First-principles data

isolated neutral Ne–Ca atom pair, lowest state found, referenced to the free atoms | scalar-relativistic LDA (remark: not checked against measurements) | pair potential V(r) at r = 2.6 Å 0.094 eV | pair potential V(r) at r = 2.8 Å 0.048 eV | pair potential V(r) at r = 3 Å 0.017 eV | pair potential V(r) at r = 3.25 Å -0.008 eV | pair potential V(r) at r = 3.5 Å -0.021 eV
gaseous SnCl(NMe2), name: chloro(dimethylamido)tin | CCSD(T)//ωB97X-D3(BJ) (remark: not checked against measurements; a structure keeps a stray imaginary mode) | first adiabatic ionization energy 8.01 eV